Computed values

With binary-encounter-Bethe (BEB) theory on G0W0 levels//ωB97X-D3(BJ), we obtain for gaseous GaH2(NH3) (name: amminedihydridogallium) (remark: not checked against measurements) a peak position of the electron-impact ionization cross section of 66 eV.
With r2SCAN+rVV10//rev-vdW-DF2, we obtain for the reaction Co(tmeda)Cl2* → Co(CH3N(CH2)CH2CH2N(CH3)CH3)Cl2* + H* on Si-terminated CoSi2(111) precovered with 8.1 Cl per nm² (1.49 nm² cell, tmeda: tetramethylethylenediamine) (remark: the same calculation in rev-vdW-DF2 missed its lab check on clean surfaces' barriers; the barrier may be far too high, as the path may not begin at the reactant's lowest pose; the surface itself rearranges; the clean surface was searched harder than the layer; it binds differently on the clean surface) a transition-state energy relative to that on the clean surface, both referenced to the gas phase of 2.88 eV.